First-principles data

Formula; Symmetry; Case; Functional; Remark; Overall reaction energy per removed atom [eV]
HfF₄ (100); -; reaction Hf* + 4 F* + 4 SiBr4(g) → Hf vacancy + HfBr4(g) + 4 SiFBr3(g) at a top Hf atom (originally bonded to 6 F), simulation cell with a 1.52 nm² cross-section parallel to the surface; HSE06-D3(BJ)//r2SCAN+rVV10; r2SCAN+rVV10 missed its lab check on which materials etch; 2.02
ZnF₂ (110); -; reaction Zn* + 2 F* + Ga(NMe2)3(g) → Zn vacancy + ZnF(NMe2)(g) + GaF(NMe2)2(g) at a top Zn atom (originally bonded to 5 F), simulation cell with a 1.65 nm² cross-section parallel to the surface; r2SCAN+rVV10; this method missed its lab check on which materials etch; 3.86
crystalline LiF; Fm-3m; etch reaction LiF(s) + HCl(g) → LiCl(g) + HF(g); rev-vdW-DF2//r2SCAN+rVV10; only r2SCAN+rVV10 has a lab check's verdict; 2.45
crystalline NiCl₂; R-3m; etch reaction NiCl2(s) + Hhfac(g) → NiCl(hfac)(g) + HCl(g); r2SCAN+rVV10; -; 2.32
bulk MgCl2; R-3m; etch reaction MgCl2(s) + NMe3(g) → MgCl2(NMe3)(g); ωB97M-V//r2SCAN+rVV10; only r2SCAN+rVV10 has a lab check's verdict; 1.31
fluorinated beta-Ga₂O₃(010), 11.6 F/nm²; -; reaction Ga* + 3 F* + 3 iPrOH(g) → Ga vacancy + Ga(OiPr)3(g) + 3 HF(g) at a top Ga atom (originally bonded to 3 F and 2 O), simulation cell with a 1.37 nm² cross-section parallel to the surface; ωB97M-V//r2SCAN+rVV10; "r2SCAN+rVV10 missed its lab check on which materials etch; the surface is metastable, as it has a lower form"; 5.55
crystalline ZrF₄; C2/c; etch reaction ZrF4(s) + 2 NH3(g) → ZrF2(NH2)2(g) + 2 HF(g); rev-vdW-DF2//r2SCAN+rVV10; only r2SCAN+rVV10 has a lab check's verdict; 4.36
crystalline HfF₄; C2/c; etch reaction HfF4(s) + CO(g) → HfF4(CO)(g); rev-vdW-DF2//r2SCAN+rVV10; only r2SCAN+rVV10 has a lab check's verdict; 1.69